Relaxed structures from a DFT study of these cases:
- C on N's site with added H near the interface of Si3N4 on the polar faces of GaN
- C on N's site near the interface of Si3N4 on the polar faces of GaN

They can include metastable forms and reference structures, such as a clean host or a free molecule. Learned potentials proposed many of the starting structures, and made any amorphous part.

A periodic cell (CGa75H22N145Si50, charge +2), relaxed in r2SCAN:
293
Lattice="11.4786 0 0 -0.4415 11.4701 0 -0.2932 -0.2245 23.9293" pbc="T T T"
H 7.172 10.277 0.017
N 10.158 1.232 0.432
N 0.034 6.619 0.533
N 9.183 4.398 0.682
N 1.684 0.429 0.837
N 6.991 1.959 0.806
N 3.839 2.703 0.841
N 0.763 3.554 0.832
N 6.133 4.973 0.765
N 2.173 8.847 0.804
N 10.533 9.63 0.757
N 4.299 11.087 0.784
N 3.064 5.76 0.859
N 8.294 7.347 0.916
N 5.265 8.071 0.892
N 7.399 10.392 0.996
Ga 8.737 2.495 1.234
Ga 0.398 1.67 1.345
Ga 1.791 7.018 1.328
Ga 10.129 7.826 1.304
Ga 0.843 10.171 1.341
Ga 9.213 10.97 1.262
Ga 6.523 0.267 1.441
Ga 3.37 0.893 1.447
Ga 5.689 3.166 1.398
Ga 10.951 4.863 1.399
Ga 7.846 5.553 1.45
Ga 4.757 6.253 1.398
Ga 2.581 4.072 1.452
Ga 3.917 9.33 1.477
Ga 6.997 8.606 1.556
N 9.198 10.946 3.249
N 0.354 1.723 3.341
N 8.792 2.5 3.267
N 10.969 4.81 3.322
N 1.706 7.072 3.318
N 10.107 7.828 3.274
N 0.819 10.105 3.327
N 6.525 0.188 3.403
N 3.463 0.931 3.413
N 5.649 3.25 3.369
N 2.569 3.985 3.401
N 7.878 5.544 3.38
N 4.821 6.308 3.377
N 3.909 9.351 3.404
N 7.005 8.605 3.47
Ga 7.01 1.988 3.939
Ga 10.509 9.65 3.868
Ga 1.671 0.422 3.963
Ga 10.082 1.228 3.966
Ga 3.897 2.719 4.011
Ga 0.803 3.495 3.978
Ga 9.214 4.259 3.959
Ga 6.103 5.019 4
Ga 3.032 5.789 3.95
Ga -0.037 6.581 3.956
Ga 8.362 7.329 3.993
Ga 5.227 8.072 4.043
Ga 2.119 8.837 3.979
Ga 7.455 10.427 3.985
Ga 4.339 11.143 4.04
N 10.476 9.671 5.799
N 7.002 1.975 5.927
N 9.219 4.272 5.925
N 3.045 5.769 5.925
N -0.035 6.548 5.896
N 2.117 8.836 5.944
N 1.664 0.4 5.995
N 10.081 1.223 5.954
N 3.897 2.712 5.975
N 0.811 3.489 5.952
N 6.124 5.02 5.954
N 8.365 7.347 5.968
N 5.224 8.088 5.994
N 7.449 10.417 5.961
N 4.333 11.141 6
Ga 7.893 5.55 6.518
Ga 10.165 7.889 6.477
Ga 7.006 8.627 6.537
Ga 0.733 10.063 6.509
Ga 6.548 0.202 6.586
Ga 3.431 0.936 6.587
Ga 0.368 1.715 6.588
Ga 8.752 2.497 6.561
Ga 5.67 3.229 6.561
Ga 2.582 4 6.578
Ga 10.985 4.785 6.556
Ga 4.792 6.283 6.577
Ga 1.734 7.033 6.563
Ga 3.868 9.356 6.583
Ga 9.215 10.908 6.579
C 10.765 8.251 8.365
N 0.368 9.43 8.425
N 8.728 2.546 8.528
N 5.663 3.222 8.527
N 10.992 4.812 8.529
N 7.882 5.559 8.477
N 4.826 6.275 8.538
N 1.822 6.964 8.513
N 6.96 8.667 8.509
N 3.803 9.358 8.541
N 6.519 0.191 8.565
N 3.433 0.939 8.567
N 0.359 1.737 8.597
N 2.588 3.972 8.553
N 9.181 10.989 8.587
H 9.793 8.59 8.799
Ga 9.219 4.325 9.135
Ga 0.038 6.593 9.142
Ga 5.153 8.089 9.129
Ga 10.026 1.322 9.208
Ga 6.98 1.976 9.189
Ga 3.924 2.751 9.22
Ga 0.831 3.568 9.243
Ga 6.114 4.977 9.158
Ga 3.074 5.733 9.205
Ga 7.986 7.269 9.208
Ga 2.084 8.726 9.217
Ga 7.42 10.433 9.218
Ga 4.3 11.115 9.191
Ga 1.766 0.753 9.397
Ga 10.554 10.166 9.604
N 8.356 7.397 11.023
N 9.203 4.355 11.054
N 6.154 4.984 11.106
N 3.023 5.787 11.149
N -0.043 6.631 11.064
N 5.246 8.051 11.062
N 4.267 11.087 11.123
N 10.046 1.255 11.152
N 6.988 1.968 11.154
N 3.898 2.74 11.173
N 0.828 3.527 11.242
N 2.124 8.83 11.17
N 7.429 10.415 11.183
N 1.692 0.425 11.262
N 10.543 9.817 11.468
Ga 6.458 0.174 11.738
Ga 8.754 2.588 11.714
Ga 10.964 4.874 11.677
Ga 7.877 5.613 11.749
Ga 4.807 6.251 11.717
Ga 10.121 7.9 11.731
Ga 6.983 8.618 11.728
Ga 5.666 3.216 11.798
Ga 1.692 7.031 11.836
Ga 3.922 9.274 11.758
Ga 3.498 0.957 11.9
Ga 0.317 1.736 11.888
Ga 2.613 4.046 11.947
Ga 9.068 11.062 12.01
Ga 0.965 10.093 12.097
H 0.235 1.474 13.41
H 3.59 1.07 13.46
N 6.109 0.047 13.569
N 8.95 2.958 13.559
N 10.803 5.201 13.597
N 8.093 5.783 13.64
N 5.029 6.103 13.602
N 10.004 7.819 13.616
N 6.99 8.279 13.588
N 1.409 7.133 13.742
N 4.066 8.683 13.737
N 2.96 4.282 13.804
N 5.586 3.137 13.876
N 9.035 -0.001 13.967
H -0.007 4.535 14.026
N 1.583 9.819 13.972
H 6.559 3.395 14.087
Si 9.162 4.579 14.102
H 4.267 9.617 14.129
Si 8.411 7.43 14.161
Si 5.502 7.61 14.207
Si -0.21 6.839 14.277
Si 4.562 4.656 14.373
H 0.466 2.649 14.476
Si 2.397 8.329 14.5
H 9.336 10.977 14.535
Si 5.639 1.36 14.641
Si 6.96 11.188 14.647
Si 8.849 1.739 14.745
N 0.561 3.408 15.151
N 7.282 1.387 15.319
Si 2.185 3.91 15.28
Si 0.902 10.602 15.269
N 1.531 0.808 15.508
N 10.675 10.648 15.678
N 3.383 2.74 15.846
N 9.211 4.323 15.761
N 4.671 0.468 15.915
N 10.12 1.841 15.915
N 5.701 7.652 15.908
N 8.478 7.868 15.855
N 6.591 10.173 15.932
N -0.383 6.792 16.016
N 4.717 4.838 16.094
Si 10.631 3.464 16.19
N 2.815 8.04 16.172
Si -0.088 0.804 16.301
Si 3.03 1.181 16.288
H 9.039 5.101 16.388
N 1.96 5.263 16.395
Si 7.046 8.589 16.455
Si 9.809 7.584 16.909
Si 4.384 7.926 16.913
N 1.291 10.017 16.895
Si 5.277 10.864 16.941
Si 4.547 3.346 16.995
H 6.453 2.086 17.099
Si 3.45 5.397 17.213
Si 0.509 5.755 17.163
Si -0.362 10.192 17.306
N 4.25 9.576 17.532
N 11.089 4.213 17.622
Si 2.514 9.165 17.617
N 5.703 2.367 17.734
H 6.818 6.038 17.838
N 2.595 1.353 17.928
N 10.302 8.913 17.945
N -0.135 0.311 18.009
N 9.402 6.427 18.088
N 4.071 6.699 18.108
N 6.856 0.119 18.18
N 3.494 4.001 18.199
N 7.09 8.765 18.16
H 2.064 0.605 18.35
N 0.61 6.752 18.589
H 8.731 2.141 18.697
Si 7.931 5.984 18.8
Si 2.677 2.728 18.943
Si 7.377 10.359 18.892
N 9.655 2.202 19.116
Si 10.069 3.883 19.063
Si 5.912 1.271 19.167
N 8.363 4.419 19.341
N 2.112 8.847 19.341
Si 10.367 0.681 19.426
Si 10.572 6.508 19.377
N 8.985 10.67 19.505
Si 6.507 8.12 19.729
Si 10.113 9.293 19.654
Si 4.284 6.271 19.837
Si 1.611 7.264 19.948
N 4.981 -0.078 19.956
N 1.306 3.022 19.968
N 3.829 2.288 20.113
N 10.939 4.976 20.08
N 5.432 4.894 20.172
N 2.571 5.855 20.273
N 7.503 6.853 20.251
N 9.901 7.765 20.32
N 4.899 7.918 20.279
N 6.646 9.748 20.325
N 6.411 2.466 20.38
Si 7.12 4.032 20.441
N 2.147 0.314 20.506
Si 1.136 4.649 20.616
N -0.024 9.883 20.605
Si 1.721 10.059 20.591
Si 3.78 0.731 20.798
Si 4.903 3.36 20.762
Si 4.784 9.727 20.812
N 10.994 0.931 21.136
Si 1.135 1.591 21.055
H -0.384 10.697 21.122
Si 8.698 7.367 21.474
H 0.168 8.228 21.524
N 0.709 7.363 21.562
N 3.139 9.869 21.684
Si 7.266 10.091 21.924
N 8.366 0.284 22.141
N 7.364 4.299 22.178
N 0.783 4.823 22.324
N 8.211 8.741 22.327
N 4.517 3.631 22.418
N 9.549 6.021 22.363
N 5.534 10.14 22.413
H 7.559 0.831 22.465
N 4.081 0.933 22.475
Si 9.804 1.259 22.488
N 1.679 2.292 22.539
N 10.123 3.032 22.515
H 5.494 6.119 22.572
Si -0.16 6.228 22.639
Si 8.971 4.392 22.832
Si 5.787 4.719 22.942
Si 3.43 2.398 23.046
Si 0.384 3.345 23.037
Si 4.052 10.821 22.96
H 1.95 8.622 23.711
H 10.165 9.385 23.664
H 7.93 7.279 23.835
H 5.017 7.904 23.801

A periodic cell (CGa75H22N145Si50, charge +1, net moment 1 μB), relaxed in r2SCAN:
293
Lattice="11.4786 0 0 -0.4415 11.4701 0 -0.2932 -0.2245 23.9293" pbc="T T T"
H 7.209 10.326 0.013
N 10.152 1.233 0.439
N 0.023 6.629 0.541
N 9.175 4.402 0.68
N 6.981 1.967 0.791
N 3.83 2.715 0.837
N 0.753 3.564 0.834
N 6.118 4.981 0.759
N 2.156 8.859 0.819
N 10.526 9.637 0.772
N 4.292 11.093 0.781
N 1.675 0.438 0.862
N 3.041 5.775 0.913
N 8.287 7.355 0.916
N 5.245 8.081 0.879
N 7.402 10.411 1
Ga 8.725 2.498 1.251
Ga 10.116 7.841 1.337
Ga 9.217 10.974 1.306
Ga 0.38 1.684 1.364
Ga 5.684 3.172 1.41
Ga 10.937 4.872 1.415
Ga 7.837 5.556 1.448
Ga 4.762 6.268 1.413
Ga 1.754 7.047 1.37
Ga 0.825 10.177 1.378
Ga 6.518 0.279 1.452
Ga 3.373 0.903 1.46
Ga 2.564 4.059 1.473
Ga 6.982 8.623 1.538
Ga 3.903 9.342 1.49
N 0.344 1.739 3.336
N 8.785 2.502 3.267
N 10.956 4.824 3.331
N 1.684 7.09 3.343
N 10.089 7.843 3.299
N 0.803 10.123 3.349
N 9.205 10.94 3.284
N 6.519 0.198 3.401
N 3.461 0.947 3.405
N 5.641 3.257 3.366
N 2.559 4.003 3.407
N 7.858 5.538 3.364
N 4.799 6.315 3.376
N 6.978 8.619 3.441
N 3.89 9.365 3.408
Ga 1.669 0.448 3.99
Ga 10.078 1.234 3.993
Ga 7.002 1.996 3.962
Ga 3.892 2.732 4.032
Ga 0.789 3.506 4.002
Ga 9.199 4.264 3.979
Ga 6.089 5.025 4.016
Ga 3.011 5.806 3.99
Ga -0.065 6.592 3.999
Ga 8.318 7.33 3.974
Ga 2.106 8.864 4.026
Ga 10.514 9.651 3.959
Ga 7.444 10.428 4
Ga 5.212 8.087 4.052
Ga 4.332 11.156 4.058
N 6.999 1.987 5.931
N 9.207 4.273 5.929
N 3.008 5.803 5.949
N -0.081 6.569 5.938
N 8.276 7.327 5.905
N 10.507 9.638 5.913
N 1.676 0.453 5.961
N 10.085 1.22 5.956
N 3.892 2.739 5.979
N 0.804 3.505 5.954
N 6.097 5.027 5.956
N 5.203 8.096 5.984
N 2.106 8.872 5.975
N 7.446 10.415 5.953
N 4.331 11.156 6
Ga 10.023 7.836 6.49
Ga 6.551 0.208 6.598
Ga 3.437 0.962 6.625
Ga 0.371 1.728 6.629
Ga 8.757 2.491 6.587
Ga 5.664 3.24 6.593
Ga 2.569 4.02 6.606
Ga 10.974 4.782 6.596
Ga 7.867 5.541 6.555
Ga 4.772 6.299 6.6
Ga 1.693 7.078 6.603
Ga 6.977 8.631 6.565
Ga 3.874 9.369 6.616
Ga 0.786 10.154 6.625
Ga 9.21 10.906 6.616
H 11.044 8.396 8.027
N 8.755 2.513 8.539
N 5.674 3.246 8.546
N 11.01 4.752 8.548
N 7.895 5.585 8.492
N 4.8 6.29 8.546
N 1.735 7.073 8.548
N 6.989 8.641 8.509
N 6.543 0.2 8.56
N 3.453 0.973 8.58
N 0.395 1.721 8.603
N 2.586 4.016 8.566
C 10.205 7.931 8.554
N 3.884 9.357 8.556
N 0.81 10.165 8.613
N 9.206 10.948 8.579
Ga 9.213 4.311 9.128
Ga 8.352 7.389 9.084
Ga 5.234 8.087 9.138
Ga 10.083 1.255 9.203
Ga 6.996 1.983 9.187
Ga 3.909 2.753 9.216
Ga 0.846 3.497 9.249
Ga 6.146 5.027 9.153
Ga 3.031 5.797 9.203
Ga -0.027 6.54 9.187
Ga 2.125 8.856 9.233
Ga 7.444 10.409 9.186
Ga 4.318 11.14 9.175
Ga 1.72 0.449 9.291
Ga 10.522 9.772 9.396
N 8.369 7.386 11.011
N 10.07 1.25 11.146
N 9.211 4.343 11.054
N 6.161 4.99 11.108
N -0.032 6.611 11.104
N 5.257 8.047 11.077
N 4.285 11.091 11.114
N 7.001 1.96 11.158
N 3.912 2.757 11.18
N 3.024 5.795 11.158
N 2.149 8.829 11.194
N 7.442 10.397 11.157
N 1.733 0.431 11.283
N 0.843 3.518 11.254
N 10.561 9.77 11.391
Ga 6.485 0.152 11.709
Ga 8.779 2.571 11.7
Ga 10.972 4.851 11.677
Ga 7.894 5.634 11.704
Ga 4.817 6.252 11.702
Ga 10.113 7.896 11.73
Ga 7.016 8.587 11.694
Ga 3.941 9.28 11.749
Ga 5.686 3.224 11.768
Ga 1.695 7.044 11.833
Ga 3.507 0.963 11.865
Ga 0.358 1.706 11.866
Ga 2.617 4.044 11.911
Ga 9.122 11.018 11.907
Ga 0.946 10.109 12.035
H 0.207 1.525 13.405
N 6.116 -0.022 13.542
H 3.811 1.131 13.452
N 8.939 2.951 13.557
N 10.791 5.191 13.604
N 8.083 5.778 13.629
N 5.014 6.097 13.607
N 10.007 7.811 13.632
N 6.991 8.278 13.588
N 4.066 8.672 13.748
N 2.974 4.26 13.822
N 1.421 7.104 13.76
N 9.035 -0.011 13.941
N 5.591 3.131 13.876
H -0.024 4.524 14.027
N 1.575 9.798 13.973
H 6.568 3.37 14.089
Si 9.145 4.571 14.09
H 4.271 9.612 14.125
Si 8.409 7.419 14.15
Si 5.505 7.612 14.197
Si -0.214 6.827 14.273
Si 4.598 4.642 14.373
H 0.454 2.662 14.461
Si 2.397 8.325 14.494
H 9.335 10.963 14.491
Si 5.606 1.311 14.558
Si 6.968 11.161 14.619
Si 8.836 1.711 14.714
N 0.55 3.4 15.165
N 7.257 1.361 15.278
Si 2.159 3.924 15.298
Si 0.898 10.586 15.26
N 1.526 0.797 15.5
N 10.674 10.638 15.683
N 9.195 4.324 15.759
N 4.657 0.463 15.895
N 10.098 1.833 15.912
N 3.348 2.756 15.863
N 5.7 7.642 15.908
N 8.475 7.856 15.858
N 6.592 10.165 15.929
N -0.383 6.785 16.023
N 4.729 4.827 16.1
Si 10.605 3.457 16.184
N 2.813 8.033 16.182
Si -0.102 0.799 16.282
Si 3.025 1.168 16.267
H 9.037 5.115 16.369
N 1.959 5.265 16.411
Si 7.044 8.581 16.447
Si 9.808 7.581 16.904
Si 4.386 7.927 16.908
N 1.293 10.023 16.902
Si 5.278 10.864 16.918
Si 4.557 3.341 16.993
H 6.429 2.049 17.064
Si 3.459 5.397 17.212
Si 0.498 5.754 17.165
Si -0.36 10.193 17.306
N 4.252 9.579 17.529
N 11.077 4.207 17.621
Si 2.515 9.163 17.61
N 5.701 2.348 17.72
H 6.816 6.036 17.839
N 2.598 1.351 17.917
N 10.307 8.91 17.947
N -0.137 0.314 18.006
N 9.401 6.43 18.095
N 4.079 6.695 18.109
N 6.858 0.114 18.174
N 3.5 3.993 18.195
N 7.088 8.759 18.158
H 2.013 0.622 18.301
N 0.607 6.743 18.599
H 8.744 2.134 18.654
Si 7.93 5.984 18.799
Si 2.673 2.721 18.938
Si 7.375 10.353 18.884
N 9.646 2.199 19.121
Si 10.064 3.88 19.06
Si 5.918 1.263 19.158
N 8.359 4.42 19.342
N 2.114 8.843 19.341
Si 10.364 0.679 19.421
Si 10.568 6.508 19.382
N 8.982 10.666 19.504
Si 10.112 9.29 19.65
Si 6.506 8.12 19.725
Si 4.284 6.275 19.835
Si 1.61 7.263 19.949
N 4.981 -0.074 19.954
N 1.303 3.022 19.967
N 3.819 2.291 20.115
N 10.935 4.971 20.084
N 5.429 4.894 20.167
N 2.571 5.853 20.275
N 7.5 6.853 20.252
N 9.901 7.766 20.326
N 4.898 7.919 20.282
N 6.643 9.749 20.322
N 6.402 2.467 20.371
Si 7.118 4.03 20.439
N 2.144 0.315 20.5
Si 1.132 4.648 20.616
N -0.024 9.882 20.603
Si 1.72 10.059 20.584
Si 3.777 0.732 20.795
Si 4.897 3.36 20.756
Si 4.783 9.731 20.809
N 10.989 0.93 21.136
Si 1.129 1.589 21.053
H -0.385 10.694 21.12
Si 8.694 7.367 21.475
H 0.171 8.229 21.528
N 0.708 7.362 21.568
N 3.137 9.874 21.68
Si 7.262 10.09 21.921
N 8.361 0.283 22.144
N 7.359 4.298 22.176
N 0.783 4.825 22.329
N 8.206 8.741 22.325
N 4.507 3.636 22.412
N 9.546 6.019 22.362
N 5.53 10.143 22.409
H 7.56 0.822 22.495
N 4.076 0.936 22.472
Si 9.8 1.255 22.497
N 1.669 2.289 22.541
N 10.119 3.032 22.516
H 5.487 6.117 22.56
Si -0.165 6.233 22.649
Si 8.965 4.391 22.836
Si 5.781 4.72 22.938
Si 3.424 2.4 23.045
Si 0.374 3.345 23.041
Si 4.05 10.825 22.96
H 1.922 8.631 23.726
H 10.157 9.394 23.68
H 7.94 7.285 23.834
H 4.986 7.912 23.788

A periodic cell (CGa75H22N145Si50), relaxed in r2SCAN:
293
Lattice="11.4786 0 0 -0.4415 11.4701 0 -0.2932 -0.2245 23.9293" pbc="T T T"
H 7.218 10.327 0.017
N 10.153 1.233 0.443
N 0.025 6.628 0.544
N 9.176 4.402 0.683
N 1.677 0.433 0.839
N 6.984 1.966 0.798
N 3.831 2.713 0.841
N 0.756 3.563 0.836
N 6.12 4.98 0.762
N 2.156 8.857 0.827
N 10.528 9.636 0.779
N 4.294 11.091 0.784
N 3.048 5.775 0.861
N 8.291 7.355 0.921
N 5.247 8.079 0.886
N 7.405 10.41 1.004
Ga 8.729 2.498 1.252
Ga 10.124 7.839 1.34
Ga 9.221 10.974 1.31
Ga 0.394 1.678 1.361
Ga 5.683 3.171 1.409
Ga 10.943 4.871 1.415
Ga 7.835 5.556 1.45
Ga 4.742 6.261 1.412
Ga 1.777 7.03 1.363
Ga 0.832 10.183 1.382
Ga 6.518 0.277 1.454
Ga 3.362 0.901 1.456
Ga 2.575 4.085 1.466
Ga 6.982 8.62 1.54
Ga 3.903 9.339 1.493
N 0.346 1.739 3.338
N 8.787 2.503 3.271
N 10.958 4.825 3.333
N 1.685 7.09 3.347
N 10.091 7.844 3.304
N 9.207 10.941 3.289
N 6.521 0.198 3.404
N 3.462 0.947 3.407
N 5.643 3.258 3.369
N 2.561 4.002 3.408
N 7.861 5.539 3.367
N 4.804 6.317 3.382
N 6.981 8.62 3.444
N 3.892 9.365 3.412
N 0.804 10.123 3.356
Ga 1.671 0.449 3.99
Ga 10.082 1.236 3.994
Ga 7.003 1.997 3.962
Ga 3.891 2.733 4.03
Ga 0.795 3.506 4
Ga 9.202 4.266 3.98
Ga 6.089 5.027 4.017
Ga 3.014 5.807 3.985
Ga -0.059 6.594 3.999
Ga 8.32 7.33 3.976
Ga 2.105 8.861 4.027
Ga 10.518 9.652 3.962
Ga 7.446 10.429 4.003
Ga 5.213 8.085 4.053
Ga 4.332 11.157 4.059
N 7.001 1.988 5.933
N 9.209 4.275 5.932
N 3.009 5.805 5.949
N -0.081 6.57 5.941
N 8.277 7.329 5.908
N 10.508 9.639 5.917
N 1.678 0.455 5.964
N 10.087 1.221 5.959
N 3.894 2.741 5.98
N 0.805 3.507 5.955
N 6.1 5.028 5.958
N 5.205 8.099 5.987
N 2.108 8.875 5.979
N 7.447 10.417 5.956
N 4.333 11.158 6.002
Ga 10.025 7.837 6.493
Ga 6.552 0.21 6.601
Ga 3.438 0.965 6.626
Ga 0.373 1.731 6.631
Ga 8.758 2.493 6.589
Ga 5.665 3.242 6.595
Ga 2.571 4.023 6.606
Ga 10.976 4.784 6.598
Ga 7.868 5.542 6.558
Ga 4.774 6.301 6.6
Ga 1.695 7.08 6.603
Ga 6.978 8.633 6.568
Ga 3.875 9.371 6.618
Ga 0.788 10.157 6.628
Ga 9.211 10.908 6.619
H 11.043 8.402 8.03
N 8.755 2.516 8.541
N 5.676 3.249 8.545
N 7.896 5.588 8.494
N 4.802 6.293 8.546
N 1.736 7.077 8.548
N 6.99 8.645 8.512
N 6.544 0.203 8.563
N 3.454 0.977 8.581
N 0.395 1.724 8.605
N 2.587 4.019 8.564
N 11.011 4.755 8.55
C 10.205 7.934 8.557
N 3.884 9.36 8.558
N 0.811 10.168 8.615
N 9.206 10.95 8.583
Ga 9.215 4.314 9.132
Ga 8.353 7.392 9.088
Ga 5.234 8.089 9.142
Ga 10.084 1.258 9.206
Ga 6.995 1.987 9.192
Ga 3.91 2.758 9.221
Ga 6.146 5.03 9.156
Ga 3.032 5.8 9.205
Ga -0.026 6.544 9.19
Ga 2.125 8.859 9.238
Ga 7.444 10.413 9.192
Ga 4.318 11.144 9.179
Ga 1.722 0.453 9.295
Ga 0.849 3.501 9.253
Ga 10.524 9.775 9.402
N 8.37 7.389 11.014
N 10.069 1.252 11.148
N 9.212 4.346 11.057
N 6.161 4.993 11.107
N -0.031 6.614 11.105
N 5.258 8.052 11.078
N 4.284 11.096 11.117
N 7 1.965 11.16
N 3.911 2.763 11.177
N 3.024 5.802 11.152
N 2.15 8.834 11.196
N 7.441 10.402 11.162
N 1.734 0.434 11.283
N 0.842 3.521 11.252
N 10.562 9.775 11.395
Ga 6.483 0.158 11.718
Ga 8.778 2.574 11.704
Ga 10.975 4.854 11.681
Ga 7.892 5.637 11.709
Ga 4.815 6.254 11.708
Ga 10.115 7.899 11.736
Ga 7.015 8.59 11.699
Ga 5.682 3.228 11.779
Ga 1.698 7.046 11.839
Ga 3.941 9.283 11.755
Ga 3.507 0.973 11.868
Ga 0.359 1.711 11.867
Ga 2.616 4.054 11.931
Ga 9.121 11.023 11.914
Ga 0.949 10.114 12.044
H 0.207 1.515 13.403
N 6.107 -0.013 13.548
H 3.807 1.135 13.455
N 8.945 2.953 13.558
N 10.799 5.193 13.607
N 8.09 5.779 13.63
N 5.021 6.1 13.605
N 10.008 7.816 13.635
N 6.993 8.28 13.59
N 4.068 8.678 13.75
N 2.955 4.273 13.806
N 1.414 7.124 13.758
N 9.027 -0.006 13.946
N 5.584 3.137 13.866
H -0.014 4.528 14.032
N 1.583 9.815 13.976
H 6.555 3.382 14.095
Si 9.151 4.574 14.091
H 4.274 9.616 14.13
Si 8.411 7.42 14.151
Si 5.505 7.608 14.197
Si -0.209 6.833 14.274
Si 4.562 4.647 14.359
H 0.45 2.651 14.462
Si 2.395 8.332 14.494
H 9.325 10.967 14.497
Si 5.584 1.321 14.567
Si 6.958 11.172 14.625
Si 8.829 1.717 14.72
N 0.555 3.389 15.164
N 7.248 1.371 15.28
Si 2.178 3.899 15.273
Si 0.899 10.592 15.265
N 1.521 0.8 15.511
N 10.672 10.636 15.685
N 9.2 4.323 15.758
N 4.654 0.445 15.906
N 10.094 1.83 15.916
N 3.371 2.729 15.851
N 5.699 7.643 15.909
N 8.474 7.857 15.86
N 6.592 10.168 15.932
N -0.383 6.784 16.024
N 4.713 4.825 16.091
Si 10.613 3.454 16.181
N 2.811 8.035 16.181
Si -0.104 0.799 16.287
Si 3.021 1.168 16.284
H 9.045 5.112 16.372
N 1.956 5.248 16.404
Si 7.043 8.582 16.446
Si 9.808 7.579 16.904
Si 4.383 7.92 16.909
N 1.292 10.022 16.906
Si 5.272 10.857 16.923
Si 4.541 3.333 16.984
H 6.421 2.048 17.064
Si 3.452 5.386 17.207
Si 0.503 5.745 17.16
Si -0.362 10.191 17.307
N 4.254 9.569 17.54
N 11.074 4.203 17.62
Si 2.516 9.16 17.611
N 5.697 2.35 17.722
H 6.812 6.037 17.84
N 2.593 1.343 17.932
N 10.305 8.909 17.948
N -0.144 0.31 18.01
N 9.398 6.428 18.093
N 4.071 6.689 18.107
N 6.857 0.112 18.177
N 3.499 3.993 18.201
N 7.089 8.759 18.159
H 2.047 0.603 18.345
N 0.607 6.739 18.596
H 8.743 2.13 18.653
Si 7.927 5.983 18.798
Si 2.671 2.723 18.938
Si 7.373 10.352 18.886
N 9.642 2.197 19.125
Si 10.061 3.878 19.057
Si 5.916 1.266 19.155
N 8.354 4.417 19.34
N 2.11 8.841 19.344
Si 10.362 0.677 19.424
Si 10.567 6.503 19.378
N 8.98 10.663 19.51
Si 6.503 8.117 19.724
Si 10.111 9.288 19.651
Si 4.278 6.268 19.831
Si 1.607 7.26 19.95
N 4.977 -0.074 19.956
N 1.296 3.019 19.966
N 3.81 2.292 20.125
N 10.927 4.969 20.082
N 5.428 4.893 20.172
N 2.567 5.851 20.278
N 7.498 6.852 20.251
N 9.9 7.762 20.324
N 4.895 7.915 20.28
N 6.639 9.746 20.323
N 6.399 2.465 20.373
Si 7.114 4.029 20.439
N 2.142 0.311 20.512
Si 1.124 4.645 20.616
N -0.027 9.88 20.606
Si 1.718 10.056 20.59
Si 3.775 0.733 20.799
Si 4.894 3.359 20.759
Si 4.78 9.729 20.809
N 10.988 0.929 21.139
Si 1.129 1.59 21.056
H -0.387 10.695 21.12
Si 8.693 7.364 21.474
H 0.165 8.226 21.528
N 0.705 7.361 21.569
N 3.137 9.87 21.683
Si 7.26 10.087 21.921
N 8.361 0.279 22.148
N 7.359 4.296 22.177
N 0.773 4.823 22.326
N 8.205 8.738 22.325
N 4.512 3.632 22.415
N 9.544 6.019 22.365
N 5.529 10.142 22.41
H 7.56 0.819 22.497
N 4.076 0.934 22.476
Si 9.8 1.254 22.501
N 1.672 2.294 22.539
N 10.118 3.029 22.519
H 5.493 6.117 22.563
Si -0.165 6.231 22.652
Si 8.965 4.39 22.837
Si 5.781 4.719 22.942
Si 3.424 2.401 23.049
Si 0.377 3.346 23.044
Si 4.048 10.823 22.964
H 1.923 8.631 23.734
H 10.164 9.396 23.687
H 7.946 7.284 23.839
H 4.982 7.907 23.795
